First-principles data

PBEsol on HSE06 geometries gives the Ba_Hf–Zr_Hf complex in monoclinic hafnium oxide (charge -1, spin 1/2, about C1 symmetry, nucleus: O with 3 Hf at 2.05 to 2.12 Å, 2.66 Å from the atom with the most spin) (remark: this charge is never the stable one) an isotropic ¹⁷O hyperfine constant A_iso of -4.75 MHz, an anisotropic part b of the ¹⁷O hyperfine interaction (A∥ = a_iso + 2b) of -5.52 MHz, a ¹⁷O quadrupolar coupling constant CQ of -0.46 MHz and a Voronoi atomic spin population ρ of 0.034 electrons.
transition-state theory on HSE06-D3(BJ)//r2SCAN+rVV10 predicts that the ligand transfer F* + GaCl3 → Cl* + GaFCl2, which hands Cl to a top Si atom (originally bonded to 3 O and 1 F) on a-SiO₂ with an areal fluorine density of 4.1×10¹⁴ cm⁻² (1.45 nm^2 surface supercell) (remark: r2SCAN+rVV10 missed its lab check on barriers; one patch of a glass that a learned potential made; the products lie above the transition state; the surface is metastable, as it has a lower form) has a log10 of the pseudo-first-order rate constant in s⁻¹ per free site, from the gas at 1 Torr and 150 °C of -6.5, a log10 of the pseudo-first-order rate constant in s⁻¹ per free site, from the gas at 1 Torr and 250 °C of -5.1, a log10 of the pseudo-first-order rate constant in s⁻¹ per free site, from the gas at 1 Torr and 350 °C of -4.2, a log10 of the unimolecular rate constant in s⁻¹ at 150 °C, adsorbed state to transition state of -3.4, a log10 of the unimolecular rate constant in s⁻¹ at 250 °C, adsorbed state to transition state of -0.5 and a log10 of the unimolecular rate constant in s⁻¹ at 350 °C, adsorbed state to transition state of 1.4.
LAK ΔSCF on r2SCAN geometries predicts that a Ga atom (with a share of the trapped electrons; neighbours O at 1.87, 1.97 and 2.01 Å; nearest metal Zn at 2.47 Å; 4.79 Å from the defect) at interstitial H (charge -1; as a hydroxyl; nearest metals Ga at 2.3 Å, Zn at 2.6 Å, In at 2.7 Å, Ga at 2.8 Å and In at 2.8 Å) in amorphous In-Ga-Zn oxide (In:Ga:Zn = 3:1:2) (remark: not checked against measurements; a learned potential made the glass; it may ionize in a larger cell; metals trap two of the electrons, and in HSE06 such forms are almost never as stable as charge +1; without the cell's charged background, about 0.2 eV higher per unit of positive charge) has a Ga 2p core-level shift (CLS) from the mean Ga binding energy in the pristine film of -1.06 eV.
r2SCAN-D4/SMD//B3LYP-D4 predicts that the Si–C bond-breaking reaction between H2O and the organosilicate low-k model compound Si(OH)₃-CH₃ in the aqueous phase (1 further explicit water, in pure water, an alternative to the lowest path found, dissociative path) (remark: this method missed its lab check; rough, as a constrained structure stands in for a saddle) has a Gibbs free energy barrier at 25 °C (largest rise from the reactants or any preceding minimum) of 196.6 kJ/mol.
r2SCAN meta-GGA predicts that the Sc_Hf–V_O complex in HZO (HfZrO₄) (space group Pc, monoclinic) (on the O sublattice with 2 Hf and 2 Zr neighbours, average bond length 2.19 Å, total magnetization 1 μB for q = -2 and 0 μB for q = -3, in a metastable structure at q = -3) (remark: the pair isn't bound at some charges; one charge would lose its carrier to a band; from an extrapolated curve; such values missed their lab check) has a relaxation energy in charge state -3, from the equilibrium geometry of charge state -2 of 0.51 eV and an electron–phonon coupling strength (Huang–Rhys factor) in charge state -3, from the geometry of charge state -2 of 12.
r2SCAN meta-GGA predicts that layered hexagonal (held flat) AlN with Mg on 16.7% of the cation sites and Zr on 16.7% of the cation sites (clamped to the wurtzite phase's (0001) plane at -1% biaxial strain, one quasi-random Al32Mg8Zr8N48 cell) (remark: not checked against measurements) has an a-axis length of 3.214 Å and a c of 4.622 Å.
r2SCAN+rVV10 predicts that the band of the twist of SiH2 bonded to two O (mixed with the bend of OH bonded to two Zn; one mode per cell) at the reacting site after the step O-H* + O-SiH2(NEt2)* → (O)2SiH2* + HNEt2 (earlier: SiH2(NEt2)2 binds at O-H and loses NEt2 as HNEt2) on amorphous InGaZnO₄ with 6.9 OH/nm² (supercell cross-section 1.2 nm²) (remark: one small patch, and a learned potential made the glass; the product may have lower forms) has a participation of the named motion in the band of 53 %.
PBEsol ΔSCF on r2SCAN geometries gives the As_Ge–Bi_Ge complex in germanium (Ge) (at the measured lattice, charge 0, atom: Bi with 3 Ge at 2.71 Å and 1 As at 3.30 Å, part of the defect) (remark: such values missed their lab check, which had only other elements; one k-point can split like atoms by about 0.3 eV; the frozen core may make Bi's shifts too large) a Bi 4f binding energy minus that of bismuth substituting for germanium in charge state +1 of -0.67 eV.
r2SCAN meta-GGA gives Al diffusion along the Σ9 (221)[1-10] symmetric tilt grain boundary in fcc Ir (remark: this method missed its lab check) an activation energy for diffusion along [11̄0] (including any defect formation energy) of 2.23 eV, an activation energy for diffusion along [114̄] (including any defect formation energy) of 3.07 eV, a change in diffusion activation energy from bulk to boundary (direction of lowest activation energy) of -1.87 eV and a difference between grain-boundary and bulk activation energies plus segregation energy (lowest-barrier direction) of -2.02 eV.
HISS predicts that Co_B in zinc blende boron nitride (spin state with total moment 1 μB for defect charge +1 and 2 μB for defect charge 0) (remark: from an extrapolated curve; such barriers missed their lab check, and real ones can be far lower) has a classical activation energy for hole capture at charge 0, from the CC diagram of 0.21 eV.
PBE0-D3(BJ) on r2SCAN+rVV10 geometries gives the reaction Si-O + CH3OH → Si-OCH3 + H-O of one molecule with one Si-O bond in amorphous SiO₂ network averaging 1/6 OH group per Si atom (model stoichiometry Si₃₆O₇₅H₆) (local geometry of one site selected for a low transition state: Si–O 1.63 Å, Si–O–Si 136°, 4 O nearest neighbours at the attacked Si, 2 Si at the leaving O) (remark: the glass is a bond-switching model) a computed E_LUMO − E_HOMO at Γ for the starting cell without the molecule of 8.26 eV, a computed band gap Eg of the simulation cell (Γ point, pre-reactive complex) of 7.89 eV, a computed HOMO–LUMO gap of the transition-state cell at Γ of 8.07 eV and a computed band gap Eg of the simulation cell (Γ point, product) of 7.35 eV.
binary-encounter-Bethe (BEB) theory on G0W0 levels//ωB97X-D3(BJ) predicts that gaseous BHI2 (name: diiodoborane) (remark: not checked against measurements) has an electron-impact total ionization cross section (TICS) at 70 eV of 13.0 Å², an electron-impact total ionization cross section (TICS) at 100 eV of 11.9 Å², an electron-impact total ionization cross section (TICS) at 200 eV of 8.58 Å², an electron-impact total ionization cross section (TICS) at 500 eV of 4.69 Å² and an electron-impact total ionization cross section (TICS) at 1000 eV of 2.76 Å².